Computed values

[r²SCAN+rVV10] Ru(0001) slab with a (2×2) O_hcp adlayer at ¼ ML and 15.9 added Cl adatoms per nm², 1.01 nm² cell (remark: a rebuilt layer, which a real surface needn't reach; this method missed its lab check on level shifts): surface work function = 6.03 eV, work function change upon surface modification = 0.74 eV